Si(100)-(2×1) with one OH and one H on each dimer (OH all on the same side of the row) and adsorbed SiBr₄, molecular adsorption, coverage 0.85 nm⁻²
functional: ωB97M-V//r2SCAN+rVV10
remark: not checked against measurements
adsorption energy (negative if bound): -0.53 eV

MoO₂Cl₂ adsorbed on the Mo(110) surface
functional: rev-vdW-DF2
remark: this method missed its lab check
adsorption energy (negative if bound): -4.99 eV
formation energy (against Mo(s), HCl(g), H2O(g) and H2(g)): -5.50 eV

F adatom on Ru(0001) with 1 ML of fcc-site H, coverage of 0.99 nm⁻²
functional: RPA@PBEsol//r2SCAN+rVV10
remark: not checked against measurements; at best metastable, as a reacted form is lower in r2SCAN+rVV10
adsorption energy (negative if bound): -2.09 eV

dimethylaluminum chloride on clean RuO₂(110), molecular adsorption, coverage 0.85 nm⁻²
functional: rev-vdW-DF2
remark: the same calculation in r2SCAN+rVV10 missed its lab check; partly dissociated, with a bond stretched by over 18%; counts from the monomer, though the vapour can be largely dimers; at best metastable, as a reacted form is lower in r2SCAN+rVV10
adsorption energy (negative if bound): -2.75 eV